Compound & Symmetry & Method & Excess enthalpy over a mechanical mixture of Cm Cd3Zn3S4Se2 and Cm Cd3Zn3Te4Se2 [meV/atom] \\
\hline
Cd3Zn3TeS3Se2 & Cm & HSE06 & 9.816 \\